First-principles data

compound; system; theory; remark; result
individual Co atom on free-standing graphene with a pore-6 defect (six atoms of one ring removed) and 6 N substitutionals on the rim sites; relaxed adsorption geometry; r2SCAN+rVV10; -; "Bader charge of Co 1.00 e; shortest Co-N distance 2.00 Å"
monoclinic Hf0.5Zr0.5O2, space group P21/c, doped with zinc (3.12% of cation sites) and containing 1.56% compensating oxygen vacancies; zero pressure, one Zr16Hf15ZnO63 SQS; PBEsol; not checked against measurements; "shortest edge of the pseudocubic cell 5.119 Å; middle edge of the pseudocubic cell 5.182 Å; longest edge of the pseudocubic cell 5.290 Å"